DFT results

At the HISS level, CH7N7O4 [Pc] shows an electron band mass of 5.88 m_e. According to hybrid DFT (HSE06), LiInO2 [R-3m] has an electron band mass of 0.34 m_e. According to WC, Tl4F3Br [Pmmm] has an electron band mass of 0.37 m_e. At the DFT (r2SCAN) level, mercury indium aluminum chloride (Hg2InAlCl4) [Cm] shows an electron band mass of 0.67 m_e.